DFT results

| Formula | Case | Method | Remark | Result |
|---|---|---|---|---|
| bare Si(100), with buckled dimers (p(2×2)) | surface Si atom (bonded to H and 3 Si; 0.3 Å below the adsorbate-free surface's top heavy atom) beside reacted AsH3 (split into AsH2 (on Si) and H (on Si)), coverage 0.85 per nm² | PBEsol ΔSCF on r2SCAN+rVV10 geometries | its lab check passed, but had no case like this; other products may be lower | Si 2p3/2 binding energy (referenced to the vacuum level of the adsorbate-free surface, calibrated to one measured line) 104.64 eV; Si 2p3/2 BE shift from the substrate signal 0.30 eV |
| (101) face of alpha-cristobalite SiO2 with 2.4 O-bound trimethylsilyl groups and 2.4 OH groups per square nanometre | surface Si atom (bonded to O and 2 C, and to F of the adsorbate; 1.5 Å below the adsorbate-free surface's top heavy atom) beside reacted XeF2 (split into Xe (with no bond to the surface), F (on Si) and CH3F (with CH3 from the slab, with no bond to the surface)), surface concentration Γ = 0.61 nm⁻² | r2SCAN ΔSCF on r2SCAN+rVV10 geometries | its lab check passed, but had no case like this; one of several forms of this termination; other products may be lower | Si 2p3/2 binding energy (referenced to the vacuum level of the adsorbate-free surface, calibrated to one measured line) 106.91 eV; Si 2p3/2 BE shift from the substrate signal -0.94 eV; Si 2p3/2 core-level shift excluding final-state screening, relative to the same line of the substrate -0.92 eV; Si 2p3/2 final-state shift vs. the substrate line -0.02 eV |
| clean CoSi2(111) with the surface stacking sequence Si/Co/Si | surface Si atom (bonded to 3 Co and Si, and to S of the adsorbate; 0.1 Å above the adsorbate-free surface's top heavy atom; one of 2 alike) beside reacted COS (split into CO (on Co) and S (on Co and Si)), surface concentration Γ = 0.91 nm⁻² | RPBE ΔSCF on r2SCAN+rVV10 geometries | its lab check passed, but had no case like this; other products may be lower | Si 2p3/2 XPS peak position on a Fermi-referenced binding-energy scale calibrated with one measured line 99.23 eV; Si 2p3/2 BE shift from the substrate signal -0.26 eV |
| pristine (010) facet of Pnma NiSi (smallest lattice constant b) | surface Si atom (bonded to 4 Ni and Si, and to C of the adsorbate; 0.1 Å above the adsorbate-free surface's top heavy atom) beside intact adsorbed CO2, surface concentration Γ = 0.89 nm⁻² | r2SCAN ΔSCF on r2SCAN+rVV10 geometries | its lab check passed, but had no case like this; the thin slab distorts; the surface is metastable, as it has a lower form | Si 2p3/2 XPS peak position on a Fermi-referenced binding-energy scale calibrated with one measured line 99.21 eV; Si 2p3/2 BE shift from the substrate signal -0.36 eV; Si 2p3/2 core-level shift excluding final-state screening, relative to the same line of the substrate -0.35 eV; Si 2p3/2 final-state shift vs. the substrate line -0.01 eV |